Calculated properties

1. tetragonal Ge4SiC (I-4m2), point defect Sb_Ge (next to 2 C and 2 Ge), 1 out of 20: r2SCAN+D3(BJ) substitution energy 0.80 eV